First-principles data

At the r2SCAN meta-GGA level, CsAu<sub>2</sub> intermetallic in Pmma, no. 51 shows a plasma frequency anisotropy ω<sub>p</sub>,mid/ω<sub>p</sub>,max along the principal axes of 0.97, a flat-surface absorptance averaged over the solar spectrum of 54 %, a −ε′/ε″ (1550 nm) of 5.47, a R at 1550 nm of 68 % and a polarization-dependent reflectance difference (1550 nm) of 84 points.
At the HSE06 with spin-orbit coupling level, the rubidium nickel arsenide Rb<sub>2</sub>NiAs<sub>2</sub> in Cmcm, no. 63 shows a computed electronic band gap of 1.55 eV.
According to r2SCAN+U, the cobalt manganese oxide Co<sub>3</sub>Mn<sub>7</sub>O<sub>11</sub> in P2<sub>1</sub>, no. 4 has a cell volume per atom of 12.3 Å³ per atom.
According to DFT-LDA, the scandium titanium oxide Sc<sub>6</sub>Ti<sub>2</sub>O<sub>13</sub> in Amm2, no. 38 has a shear modulus of elasticity of 63 GPa and a Young modulus of 167 GPa.